Calculated properties

[B2GP-PLYP-D3(BJ)//ωB97X-D3(BJ)] gas-phase dissociative electron attachment e⁻ + SeCl(OMe) → SeCl + OCH3⁻ (remark: not checked against measurements): thermochemical threshold energy at 0 K = 0.82 eV
[PBE0-D3(BJ)//ωB97X-D3(BJ)] the gas-phase dissociative electron attachment e⁻ + GaFBr → GaF + Br⁻ (remark: not checked against measurements): thermochemical threshold energy at 0 K = -1.81 eV
[ωB97M-V//ωB97X-D3(BJ)] gas-phase electron-impact dissociative ionization Ni(PF3) + e⁻ → Ni⁺ + PF3 + 2e⁻ (remark: not checked against measurements; unsure, as CCSD(T) disagrees): thermochemical threshold energy at 0 K = 8.64 eV
[PBE0-D3(BJ)//ωB97X-D3(BJ)] gas-phase dissociative ionization e⁻ + AlMe(OMe)2 → AlMe(OMe) + OCH3⁺ (rearranged) + 2 e⁻ (remark: not checked against measurements): thermochemical threshold energy at 0 K = 11.99 eV
[PBE0-D3(BJ)//ωB97X-D3(BJ)] the gas-phase ion-pair formation e⁻ + CH3CF=CH2 → CH2CFCH2⁺ + H⁻ + e⁻, parent molecule: 2-fluoropropene (remark: not checked against measurements): thermochemical threshold energy at 0 K = 11.64 eV
[B2GP-PLYP-D3(BJ)//ωB97X-D3(BJ)] gas-phase DEA channel Se(SH) + e⁻ → Se⁻ + SH (remark: not checked against measurements): thermochemical threshold energy at 0 K = 0.70 eV
[CCSD(T)//ωB97X-D3(BJ)] the gas-phase dissociative electron attachment e⁻ + PtCl(CO) → Pt(CO) + Cl⁻ (remark: not checked against measurements; includes a large, rough spin-orbit shift): thermochemical threshold energy at 0 K = -0.55 eV
[B2GP-PLYP-D3(BJ)//ωB97X-D3(BJ)] gas-phase dissociative ionization e⁻ + cyclopentanone → C5H7O (SMILES O=C1[CH]CCC1) + H⁺ + 2 e⁻ (remark: this method's mean absolute error is over its lab check's limit): thermochemical threshold energy at 0 K = 17.40 eV
[ωB97M-V//ωB97X-D3(BJ)] dissociative electron ionisation of an isolated InH2I molecule into InH2⁺, atomic iodine and 2 outgoing electrons (remark: not checked against measurements): thermochemical threshold energy at 0 K = 9.66 eV
[B2GP-PLYP-D3(BJ)//ωB97X-D3(BJ)] formation of the Y(SiH3)Cl⁺/Cl⁻ ion pair in electron collisions with free Y(SiH3)Cl2 molecules (remark: not checked against measurements): thermochemical threshold energy at 0 K = 8.13 eV
[r2SCAN-D4//ωB97X-D3(BJ)] gas-phase dissociative electron attachment e⁻ + IrCp(CO) → IrCp⁻ + CO (remark: not checked against measurements; a ground state's spin is unsure): thermochemical threshold energy at 0 K = 2.11 eV
[ωB97M-V//ωB97X-D3(BJ)] gas-phase dissociative ionization e⁻ + MoOCl(OtBu) → MoO(OtBu) + Cl⁺ + 2 e⁻ (remark: not checked against measurements): thermochemical threshold energy at 0 K = 17.36 eV
[PBE0-D3(BJ)//ωB97X-D3(BJ)] dissociative electron attachment to gas-phase BaF yielding F⁻ and Ba (remark: not checked against measurements): thermochemical threshold energy at 0 K = 2.78 eV
[ωB97M-V//ωB97X-D3(BJ)] the gas-phase ion-pair formation e⁻ + Zn(OH)(Me-amd) → Zn(Me-amd)⁺ + OH⁻ + e⁻, Me-amd: N,N'-dimethylacetamidinato (remark: not checked against measurements): thermochemical threshold energy at 0 K = 9.09 eV
[B2GP-PLYP-D3(BJ)//ωB97X-D3(BJ)] the gas-phase ion-pair formation e⁻ + SrCl → Sr⁺ + Cl⁻ + e⁻ (remark: not checked against measurements): thermochemical threshold energy at 0 K = 6.41 eV
[B2GP-PLYP-D3(BJ)//ωB97X-D3(BJ)] the gas-phase ion-pair formation e⁻ + HfMe2 → HfMe⁺ + CH3⁻ + e⁻ (remark: not checked against measurements; the spin-orbit correction may lower a closed shell slightly too much): thermochemical threshold energy at 0 K = 9.44 eV